With HISS, we obtain for interstitial O in amorphous InGaZnO4 of low density (5.24 g/cm³) (at a site where it rests at charge 0 as a peroxide ion, with O bonded to Ga at 1.87 Å, Zn at 2.11 Å, and O bonded to Ga at 1.91 Å, In at 2.54 Å) (remark: a learned potential made the glass; not checked against measurements, and a related check on crystals missed; one site in one model) an E_c − ε(0/2−) of 1.65 eV and an ε(0/2−) − E_v of 1.57 eV.